DFT results

With r2SCAN with semicore states, we obtain for an O atom (bonded to 2 In and 1 Ga at 1.85 to 2.06 Å) in amorphous InGaZnO4 of low density (5.53 g/cm³) (defect-free, quenched sample 5) (remark: such values missed their lab check; a learned potential made the glass) a ¹⁷O quadrupolar coupling constant C_Q of 4.19 MHz.